WFe₂Al [I4/mmm] | HSE06 | maximum spin magnetic moment on a single atom: 2.426 Bohr magnetons
Ba₃LuV₂O₉ [P6₃/mmc] | r²SCAN | maximum spin magnetic moment on a single atom: 0.450 Bohr magnetons
LaYFe₂O₆ [P3̄m1] | r²SCAN (remark: not the ground state) | maximum spin magnetic moment on a single atom: 3.637 Bohr magnetons
Gd₂VC₄ [Ibam] | PBE+U | maximum spin magnetic moment on a single atom: 6.870 Bohr magnetons
La₃TiAl₂O₉ [P4/mmm] | PBE (remark: doubtful) | maximum spin magnetic moment on a single atom: 0.347 Bohr magnetons
LiBaFeF₆ [P3̄1c] | PBE+U | maximum spin magnetic moment on a single atom: 4.420 Bohr magnetons
LiV6O15 [Cm] | r²SCAN | maximum spin magnetic moment on a single atom: 0.740 Bohr magnetons
La2Ni12As7 [P-6] | PBE | maximum spin magnetic moment on a single atom: 0.000 Bohr magnetons
EuIr₄Al₈ [I4/mmm] | PBE+U | maximum spin magnetic moment on a single atom: 6.670 Bohr magnetons
Ba3YNiO6 [R-3c] | r²SCAN | maximum spin magnetic moment on a single atom: 1.080 Bohr magnetons
Na₂Cr₂Al₂O₇ [Cc] | r²SCAN | maximum spin magnetic moment on a single atom: 2.900 Bohr magnetons
Co₄Hf₄Ge₇ [I4/mmm] | PBE | maximum spin magnetic moment on a single atom: 0.000 Bohr magnetons